Simulation summary

Langmuir–Hinshelwood reaction of Ta(CH₃O)₅(NH₂)* with H* yielding Ta(CH₃O)₄(NH₂)* and CH₃OH* on N-terminated epsilon-TaN(10-11) | harmonic transition-state theory on r²SCAN+rVV10//rev-vdW-DF2 (remark: the same calculation in rev-vdW-DF2 missed its lab check on barriers) | log10 of the forward rate constant in site⁻¹ s⁻¹ at 200 °C and unit coverages -7.3 | log10 of the forward rate constant in site⁻¹ s⁻¹ at 300 °C and unit coverages -3.4 | log10 of the forward rate constant in site⁻¹ s⁻¹ at 400 °C and unit coverages -0.6
Co(CH₂CHCH₂)(CO)₃(ads) → Co(CH₂CHCH)(CO)₃(ads) + H(ads) on CoSi₂(111) (Si termination, Si precoverage 16.1 nm⁻²), in-plane cell area 1.49 nm² | harmonic transition-state theory on r²SCAN+rVV10//rev-vdW-DF2 (remark: the same calculation in rev-vdW-DF2 missed its lab check on clean surfaces' barriers; the barrier may be too low, as DFT didn't follow the whole path; may be too fast, as any rise to the separated fragments isn't counted) | decadic logarithm of the forward rate coefficient in s⁻¹ at 200 °C 7.3 | decadic logarithm of the forward rate coefficient in s⁻¹ at 300 °C 8.3 | decadic logarithm of the forward rate coefficient in s⁻¹ at 400 °C 9.0 | common logarithm of the reaction probability per molecule striking the surface from the gas at 300 °C -0.2
the reaction Ru(Me-amd)2(CO)2* → Ru(Me-amd)2(CO)* + CO* on Ru(10-15) precovered with 10.6 B per nm², 1.69 nm² cell, Me-amd: N,N'-dimethylacetamidinate | harmonic transition-state theory on r²SCAN+rVV10//rev-vdW-DF2 (remark: the same calculation in rev-vdW-DF2 missed its lab check on clean surfaces' barriers; the surface itself rearranges; a bond is so stretched that an adsorbate may be little more than its pieces; the barrier may be far too high, as the path may not begin at the reactant's lowest pose; the saddle has no imaginary mode on a rigid slab; the search may have missed a lower arrangement of the layer; may be too fast, as any rise to the separated fragments isn't counted) | decadic logarithm of the forward rate coefficient in s⁻¹ at 200 °C 9.0 | decadic logarithm of the forward rate coefficient in s⁻¹ at 300 °C 9.6 | decadic logarithm of the forward rate coefficient in s⁻¹ at 400 °C 10.0
reaction Cu(dmap)* → Cu(CH3N(CH2)CH2CH(CH3)O)* + H* on Al/Cu-terminated θ-CuAl2(101), dmap: 1-dimethylamino-2-propoxide | harmonic transition-state theory on RPBE//rev-vdW-DF2 | decadic logarithm of the forward rate coefficient in s⁻¹ at 200 °C -3.0 | decadic logarithm of the forward rate coefficient in s⁻¹ at 300 °C -0.1 | decadic logarithm of the forward rate coefficient in s⁻¹ at 400 °C 2.0
the reaction CH3N(CH3)CH2C(CH3)O* → CH3CCH2N(CH3)CH3* + O* on Al-terminated NiAl(100) | harmonic transition-state theory on rev-vdW-DF2 (remark: this method missed its lab check on barriers) | decadic logarithm of the forward rate coefficient in s⁻¹ at 200 °C 5.7 | decadic logarithm of the forward rate coefficient in s⁻¹ at 300 °C 7.1 | decadic logarithm of the forward rate coefficient in s⁻¹ at 400 °C 8.0 | log10 of the reverse rate constant in s⁻¹ at 300 °C, per site at unit coverages -2.7 | common logarithm of the reaction probability per molecule striking the surface from the gas at 300 °C 0.0
splitting of surface-bound CH₃CHNCH₃ into surface-bound CH₃CNCH₃ and one hydrogen adatom on the nickel/silicon-terminated (010) face of NiSi (b the shortest axis, c the longest) | harmonic transition-state theory on RPBE//rev-vdW-DF2 | decadic logarithm of the forward rate coefficient in s⁻¹ at 200 °C 7.7 | decadic logarithm of the forward rate coefficient in s⁻¹ at 300 °C 8.8 | decadic logarithm of the forward rate coefficient in s⁻¹ at 400 °C 9.5 | log10 of the reverse rate constant in s⁻¹ at 300 °C, per site at unit coverages 6.4 | common logarithm of the reaction probability per molecule striking the surface from the gas at 300 °C -1.2
the reaction IrO* → Ir* + O* on Ir(100) | harmonic transition-state theory on RPBE//rev-vdW-DF2 (remark: a much lower path may exist) | decadic logarithm of the forward rate coefficient in s⁻¹ at 200 °C -8.4 | decadic logarithm of the forward rate coefficient in s⁻¹ at 300 °C -4.7 | decadic logarithm of the forward rate coefficient in s⁻¹ at 400 °C -2.1 | log10 of the reverse rate constant in s⁻¹ at 300 °C, per site at unit coverages 5.7
elementary step HCOOH* + Br* → HCOO* + HBr* on W(110) | harmonic transition-state theory on optB88-vdW//rev-vdW-DF2 (remark: the same calculation in rev-vdW-DF2 missed its lab check on barriers) | log10 of the forward rate constant in site⁻¹ s⁻¹ at 200 °C and unit coverages -0.4 | log10 of the forward rate constant in site⁻¹ s⁻¹ at 300 °C and unit coverages 2.1 | log10 of the forward rate constant in site⁻¹ s⁻¹ at 400 °C and unit coverages 3.9 | log10 of the reverse rate constant in s⁻¹ at 300 °C, per site at unit coverages 12.0